Calculated properties

We ran r²SCAN on Ca2Ir3ZnSi4 [P-4m2] and found that its density of states at the Fermi energy including spin-orbit interaction is 0.45 per eV per atom and its E_coh (SOC) is 5.10 eV/atom.
We ran r2SCAN+rVV10 on Ag2 Sb1 Te5 [P1̄, No. 2] and found that its density of states at the Fermi energy including spin-orbit interaction is 0.32 per eV per atom.
When Au1 Ga2 La2 [C2/m, No. 12] is calculated with r²SCAN, the density of states at the Fermi energy including spin-orbit interaction is 0.68 per eV per atom.
We ran r²SCAN on Co1 Cr1 Pt2 [P4/mmm, No. 123] and found that its density of states at the Fermi energy including spin-orbit interaction is 0.60 per eV per atom and its E_coh (SOC) is 4.87 eV/atom.
We ran r²SCAN on La4Pt5Au2 [P2/m] and found that its density of states at the Fermi energy including spin-orbit interaction is 0.42 per eV per atom.
We ran r2SCAN+rVV10 on Br2 Ir1 Th2 [R3̄m, No. 166] and found that its density of states at the Fermi energy including spin-orbit interaction is 0.58 per eV per atom.
We ran r²SCAN on Y2HfAs3 [I4/mmm] and found that its density of states at the Fermi energy including spin-orbit interaction is 0.26 per eV per atom.
We ran r²SCAN on Au2 Cu1 Si1 [Imm2, No. 44] and found that its density of states at the Fermi energy including spin-orbit interaction is 0.26 per eV per atom.
When Au3 Ba1 [R3̄m, No. 166] is calculated with r²SCAN, the density of states at the Fermi energy including spin-orbit interaction is 0.28 per eV per atom.
We ran r²SCAN on HfCo4Ru [F-43m] and found that its density of states at the Fermi energy including spin-orbit interaction is 1.00 per eV per atom and its E_coh (SOC) is 5.30 eV/atom.
We ran r²SCAN on Ag4 Au4 In1 [I4/mmm, No. 139] and found that its density of states at the Fermi energy including spin-orbit interaction is 0.27 per eV per atom.
When Ga3 Ir4 La2 Sb1 [P4̄m2, No. 115] is calculated with r²SCAN, the density of states at the Fermi energy including spin-orbit interaction is 0.44 per eV per atom.
When Cu1 O6 Os1 Yb2 [C2/m, No. 12] is calculated with r²SCAN, the density of states at the Fermi energy including spin-orbit interaction is 1.18 per eV per atom.
We ran r²SCAN on Rh2 Sb1 Sc1 [I4/mmm, No. 139] and found that its density of states at the Fermi energy including spin-orbit interaction is 0.36 per eV per atom.
When In1 Te3 W3 [P6₃/m, No. 176] is calculated with r2SCAN+rVV10, the density of states at the Fermi energy including spin-orbit interaction is 0.05 per eV per atom.
We ran r²SCAN on La2 N5 Ta1 V1 [P2₁, No. 4] and found that its density of states at the Fermi energy including spin-orbit interaction is 0.09 per eV per atom and its E_coh (SOC) is 6.34 eV/atom.
We ran r²SCAN on K3 Pu2 S6 V1 [C2/m, No. 12] and found that its density of states at the Fermi energy including spin-orbit interaction is 0.33 per eV per atom.
When Co2NbSn [Fm-3m] is calculated with r²SCAN, the density of states at the Fermi energy including spin-orbit interaction is 0.35 per eV per atom.
When Br12 Cs4 Cu1 Sb2 [C2/m, No. 12] is calculated with r2SCAN+U+rVV10, the density of states at the Fermi energy including spin-orbit interaction is 0.15 per eV per atom.
We ran r²SCAN on Ag1 La2 Pt4 Si3 [P4̄m2, No. 115] and found that its density of states at the Fermi energy including spin-orbit interaction is 0.43 per eV per atom.
We ran r²SCAN on In7 Pt2 Pu1 [I4/mmm, No. 139] and found that its density of states at the Fermi energy including spin-orbit interaction is 0.63 per eV per atom.
We ran r²SCAN on Ga3 Ir4 Sn1 Y2 [P4̄m2, No. 115] and found that its density of states at the Fermi energy including spin-orbit interaction is 0.43 per eV per atom.
We ran r2SCAN+rVV10 on Li3Pb2NpSe6 [C2/m] and found that its density of states at the Fermi energy including spin-orbit interaction is 0.31 per eV per atom.
When Bi5 Ca2 La1 [I4/mmm, No. 139] is calculated with r2SCAN+rVV10, the density of states at the Fermi energy including spin-orbit interaction is 0.51 per eV per atom.